DFT results

r²SCAN+D3(BJ) predicts that monoclinic CsKGe2Br6 (space group Pm, monoclinic) (-3% axial strain along [100] at fixed cross-section) has an energy relative to the unstrained cell of 2.899 meV/atom and a uniaxial stress, positive in tension of -0.872 GPa.
MACE-MPA-0 (machine-learned potential) predicts that hexagonal Mo2NbN3 (space group P-6, hexagonal) (-1.5% uniaxial deformation along [0001]) has an energy relative to the unstrained cell of 2.024 meV/atom and a uniaxial stress, positive in tension of -3.847 GPa.
GFN1-xTB (tight binding) gives Co3Ni2Si10 (space group C2/m) (-1% uniaxial strain along [010]) an energy relative to the unstrained cell of 0.392 meV/atom and a uniaxial stress, positive in tension of -0.994 GPa.
PBE predicts that InGa3Sb4 (space group P-43m) (-1.5% biaxial strain in the (111) plane) has an energy relative to the unstrained cell of 4.760 meV/atom and a mean in-plane stress, positive in tension of -1.528 GPa.
PET-MAD-S 1.6 (machine-learned potential) gives Zr2Nb3C2N3 (space group I4mm) (+3% biaxial strain in the (100) plane, other dimensions held) an energy relative to the unstrained cell of 34.00 meV/atom and a mean in-plane stress, positive in tension of 14.87 GPa.
rigid-ion Morse (force field) gives trigonal Mg4GeSiO8 (space group P3m1, trigonal) (+0.8% uniaxial deformation along [0001]) an energy relative to the unstrained cell of 0.609 meV/atom and a uniaxial stress, positive in tension of 2.201 GPa.
SevenNet-0+D3(BJ) (machine-learned potential) predicts that BiVC2 (space group P63mc) (+1.2% biaxial strain in the (0001) plane) (remark: doubtful: it relaxed to a cell whose proportions differ from the given one's by over 8%) has an energy relative to the unstrained cell of 2.021 meV/atom and a mean in-plane stress, positive in tension of 1.839 GPa.
PBEsol predicts that LiH (space group Fm-3m) (+0.8% uniaxial strain along [111]) has an energy relative to the unstrained cell of 0.044 meV/atom and a uniaxial stress, positive in tension of 0.818 GPa.
rigid-ion Morse (force field) predicts that rutile SnO2 (space group P42/mnm) (+1% biaxial strain in the (001) plane) has an energy relative to the unstrained cell of 2.982 meV/atom and a mean in-plane stress, positive in tension of 3.939 GPa.
PET-OMat-S+D3(BJ) (machine-learned potential) gives trigonal In8Te3Se3S2 (space group P3m1, trigonal) (-2.4% uniaxial deformation along [1-100]) an energy relative to the unstrained cell of 2.682 meV/atom and a uniaxial stress, positive in tension of -1.168 GPa.
MACE-MPA-0 (machine-learned potential) gives tetragonal MnCd3 (space group P4/mmm, tetragonal) ([100]–[001] shear strain: +0.75%) (remark: doubtful: it relaxed to a cell whose proportions differ from the given one's by over 8%) an energy relative to the unstrained cell of 0.094 meV/atom and a shear stress of 0.207 GPa.
LDA gives trigonal Ga2AlAs2Sb (space group P3m1, trigonal) (+1% uniaxial deformation along [11-20]) an energy relative to the unstrained cell of 0.679 meV/atom and a uniaxial stress, positive in tension of 0.948 GPa.
PET-OMat-S (machine-learned potential) gives a sheet of Mo2S3Se (+1.2% biaxial strain in its plane) an energy relative to the unstrained cell of 4.034 meV/atom and a mean in-plane stress, positive in tension of 1.745 N/m.
PET-OMat-S (machine-learned potential) predicts that B1 lead sulphide (+1.5% biaxial strain parallel to (001)) has an energy relative to the unstrained cell of 4.612 meV/atom and a mean in-plane stress, positive in tension of 1.754 GPa.
PBE predicts that trigonal Ba2SrTi3O9 (space group P3m1, trigonal) (+2% uniaxial deformation along [1-100]) has an energy relative to the unstrained cell of 1.069 meV/atom and a uniaxial stress, positive in tension of 1.354 GPa.
SevenNet-l3i5 (machine-learned potential) gives an atomically thin sheet of SnAsSe3 (uniaxial ΔL/L0 = +1.2% along the in-plane direction orthogonal to a shortest lattice vector) an energy relative to the unstrained cell of 0.280 meV/atom and a uniaxial stress, positive in tension of 0.178 N/m.
PET-OMat-S (machine-learned potential) predicts that Ni3Ga2Sb2 (space group C2/m) (+1.5% uniaxial strain along [100]) has an energy relative to the unstrained cell of 1.389 meV/atom and a uniaxial stress, positive in tension of 1.886 GPa.
rigid-ion Morse (force field) gives orthorhombic barium titanium oxide (space group C222_1, orthorhombic) (+1.5% axial strain along [001] at fixed cross-section) (remark: doubtful) an energy relative to the unstrained cell of 2.831 meV/atom and a uniaxial stress, positive in tension of 4.489 GPa.
REBO (force field) gives an atomically thin sheet of molybdenum(IV) sulfide (uniaxial strain of +0.75% parallel to the shortest primitive vector) an energy relative to the unstrained cell of 0.711 meV/atom and a uniaxial stress, positive in tension of 1.046 N/m.
r2SCAN predicts that tetragonal Co3Cu3Cd2N2 (space group P-4m2, tetragonal) (+0.8% biaxial strain parallel to (001)) (remark: doubtful) has an energy relative to the unstrained cell of 1.318 meV/atom and a mean in-plane stress, positive in tension of 2.282 GPa.
PBEsol gives MnFeCo2 (space group Imm2) (+1.2% biaxial strain in the (001) plane) (remark: doubtful) an energy relative to the unstrained cell of 3.650 meV/atom.
revPBE predicts that tetragonal lead zirconate titanate 50/50 (space group P4mm, tetragonal) (-1% biaxial strain parallel to (001)) (remark: doubtful: it includes the strain energy of another functional's geometry) has an energy relative to the unstrained cell of -0.393 meV/atom.
PET-OMat-S (machine-learned potential) gives Ba2ZrTiS6 (space group P-3m1) (-3.6% biaxial strain in the (11-20) plane, other dimensions held) an energy relative to the unstrained cell of 19.65 meV/atom and a mean in-plane stress, positive in tension of -3.913 GPa.
CHGNet 0.3.0 (machine-learned potential) predicts that monoclinic NaLiMn3O6 (space group C2, monoclinic) (+1% uniaxial deformation along [100]) has an energy relative to the unstrained cell of 0.416 meV/atom and a uniaxial stress, positive in tension of 1.231 GPa.